Simulation summary

According to B3LYP-D4/C-PCM, the intermediate in the aqueous oxidation of the Ge-Si bond of GeH2(OH)-SiH3 (a cluster model of SiGe) by H2O2 with F⁻ (3 further explicit waters, etchant at 1 mol/L, its parts already together, multistep oxidation; at this point: with the bond whole) has a Ge-Si distance (bond to the leaving group) of 2.416 Å.